First-principles data

Compound	Symmetry	Case	Method	Result
CaBiS2Br	C2/m	+3% biaxial strain in the (010) plane, other dimensions held	DFT (PBEsol)	E(ε) − E(0) 9.702 meV atom⁻¹; average in-plane normal stress (+ tensile, − compressive) 1.758 GPa
alpha-Sn	Fd-3m	uniaxial strain ∥ [001]: +1.6%, transverse dimensions constant	PET-OMat-S (machine-learned potential)	E(ε) − E(0) 1.334 meV atom⁻¹; uniaxial stress (tension positive) 0.693 GPa
monoclinic Li2Zn2AsP	Cm	uniaxial strain ∥ [100]: +2.4%, transverse dimensions constant	SevenNet-l3i5 (machine-learned potential)	E(ε) − E(0) 2.976 meV atom⁻¹; uniaxial stress (tension positive) 2.422 GPa
hexagonal WN2	P-6m2	+2.4% isotropic strain within the (10-10) plane	DFT (r2SCAN)	E(ε) − E(0) 29.18 meV atom⁻¹; average in-plane normal stress (+ tensile, − compressive) 19.71 GPa
orthorhombic LuScTe2BrCl	Pmm2	+3% isotropic strain within the (001) plane	PET-OMAD-S+D3(BJ) (machine-learned potential)	E(ε) − E(0) 14.51 meV atom⁻¹; average in-plane normal stress (+ tensile, − compressive) 2.554 GPa
trigonal Ga4P2AsSb	P3m1	uniaxial strain ε = -2% along [1-100]	DFT (r2SCAN)	E(ε) − E(0) 3.289 meV atom⁻¹; uniaxial stress (tension positive) -2.404 GPa
Cs2AgAs	Cmcm	+4.5% biaxial strain in the (001) plane, other dimensions held	r2SCAN+D4	E(ε) − E(0) 18.05 meV atom⁻¹; average in-plane normal stress (+ tensile, − compressive) 1.540 GPa
HfMo2O8	P-3m1	-3.6% biaxial strain in the (0001) plane	r2SCAN+D3(BJ)	E(ε) − E(0) 16.30 meV atom⁻¹; average in-plane normal stress (+ tensile, − compressive) -4.482 GPa